Computed values

Task: estimate the vdW-DF-cx result for SnMgO<sub>3</sub> (space group R32) (remark: doubtful).
Answer: hole effective mass m<sub>h</sub>* harmonically averaged over directions 2.181 mₑ

Task: estimate the PBEsol+U result for ordered CuIn<sub>0.5</sub>Al<sub>0.5</sub>O<sub>2</sub> (space group P2/m) ((001) plane strained biaxially by -2.4%) (remark: doubtful).
Answer: hole effective mass m<sub>h</sub>* harmonically averaged over directions 1.201 mₑ